Simulation summary

YLaH4Cl2 (space group R3m)
functional: r2SCAN+rVV10
density: 3.97 g/cm³
energy above competing phases: 31 meV/atom
cohesive energy: 3.99 eV/atom

FeSI (space group I212121)
functional: r2SCAN+rVV10
volume: 29.5 Å³/atom